hexagonal ordered W0.5Mo0.5Se2 (space group No. 187) / DFT (LDA) / electron band mass 0.47 m_e
tetragonal SiWO5 (space group No. 107), pressure: 8 GPa / DFT-PBE (remark: doubtful) / electron band mass 1.06 m_e
orthorhombic MgSiAs2 (space group No. 33) / DFT-PBEsol / electron band mass 0.38 m_e
orthorhombic Li4TiO4 (space group No. 63), uniaxial strain ε = -1% along [001] / GLLB-SC (remark: doubtful: the k-points may have missed a band edge, or a crossing of bands) / electron band mass 5.00 m_e
SiSe2 (space group P6222) / DFT-r2SCAN / electron band mass 0.20 m_e
trigonal GeSSe (space group No. 156) / DFT-r2SCAN (remark: doubtful: the gap is so narrow that the bands may be inverted) / electron band mass 0.33 m_e
Rb2Cu2SeTe (space group P4mm) / DFT-PBEsol / electron band mass 0.10 m_e
LaYCu2O4 (space group C2/m) / DFT-PBE / electron band mass 0.76 m_e